Computed values

compound, case, functional, remark, standard Gibbs energy change at 25 °C [kJ/mol]
"aqueous conversion of [B(H2PO4)2(OH)(H2O)] (tetrahedral, singlet, ligand bound by 2 phosphoryl O, protonated at phosphoryl O ×4) to [B(H2PO4)2(OH)] (trigonal planar, singlet, ligand bound by 2 phosphoryl O, protonated at phosphoryl O ×4)", "balanced by liquid water; ligand, in any protonation state: phosphate", PBE0-D3(BJ)/SMD//B3LYP-D4 with no outer waters, not checked against measurements, 7.3
"aqueous conversion of [Ce(C2H4O7P2)(H2O)4]⁻ (roughly pentagonal bipyramidal, doublet, ligand bound by 3 phosphoryl O, protonated at alcohol O) to [Ce(C2H5O7P2)(OH)(H2O)3]⁻ (octahedral, doublet, ligand bound by 2 phosphoryl O, protonated at alcohol O and phosphoryl O)", "balanced by liquid water; ligand, in any protonation state: 1-hydroxyethane-1,1-diphosphonate", ωB97M-V/SMD//B3LYP-D4 with no outer waters, not checked against measurements, 11.8
"aqueous conversion of [Ge(C6H4O2)2(OH)(H2O)]⁻ (octahedral, singlet, ligand bound by 4 phenolic O) to [Ge(C6H4O2)(C6H5O2)(OH)2]⁻ (trigonal bipyramidal, singlet, ligand bound by 3 phenolic O, protonated at phenolic O)", "balanced by liquid water; ligand, in any protonation state: catecholate", r2SCAN-D4/SMD//B3LYP-D4 with no outer waters, not checked against measurements, 13.6
"aqueous conversion of [Pb(C4H3O6)(H2O)]⁻ (distorted seesaw, singlet, ligand bound by 1 alcohol O, 1 alcohol OH and 1 carboxyl O, protonated at coordinated alcohol O) to [Pb(C4H3O6)]⁻ (trigonal pyramidal, singlet, ligand bound by 1 alcohol O and 2 carboxyl O, protonated at alcohol O)", "balanced by liquid water; ligand, in any protonation state: L-tartrate", r2SCAN-D4/SMD//B3LYP-D4 with no outer waters, not checked against measurements, -10.1
"aqueous conversion of [Ce(C6H5O3)(H2O)6]²⁺ (dodecahedral, doublet, ligand bound by 1 carbonyl O and 1 phenolic O) to [Ce(C6H5O3)(H2O)7]²⁺ (capped square antiprismatic, doublet, ligand bound by 1 carbonyl O and 1 phenolic O)", "balanced by liquid water; ligand, in any protonation state: maltolate", ωB97M-V/SMD//B3LYP-D4 with 12 explicit outer waters and a learned potential's vibrations, not checked against measurements; unsure by about 10 kJ/mol, 6.0
"aqueous conversion of [Au(SO4)2(H2O)2]⁻ (square planar, singlet, ligand bound by 2 sulfuryl O) to [Au(HSO4)(SO4)(OH)(H2O)]⁻ (square planar, singlet, ligand bound by 2 sulfuryl O, protonated at sulfuryl O)", "balanced by liquid water; ligand, in any protonation state: sulfate", ωB97M-V/SMD//B3LYP-D4 with no outer waters, not checked against measurements, -2.4
"aqueous conversion of [Si(C9H6NO)(OH)4]⁻ (trigonal bipyramidal, singlet, ligand bound by 1 phenolic O) to [Si(C9H6NO)(OH)4]⁻ (octahedral, singlet, ligand bound by 1 phenolic O and 1 ring N)", "ligand, in any protonation state: 8-hydroxyquinolinate", LC-ωPBE-D3(BJ)/SMD//B3LYP-D4 with no outer waters, not checked against measurements, 0.7
"aqueous conversion of [Ce(C4H5O6)(H2O)6]²⁺ (square antiprismatic, doublet, ligand bound by 1 alcohol OH and 1 carboxyl O, protonated at alcohol O, carboxyl O and coordinated alcohol O) to [Ce(C4H5O6)(H2O)8]²⁺ (tricapped trigonal prismatic, doublet, ligand bound by 1 carboxyl O, protonated at alcohol O ×2 and carboxyl O)", "balanced by liquid water; ligand, in any protonation state: L-tartrate", r2SCAN-D4/SMD//B3LYP-D4 with no outer waters, "not checked against measurements; Ce's f orbital was held fixed, which can move it by several kJ/mol", 3.3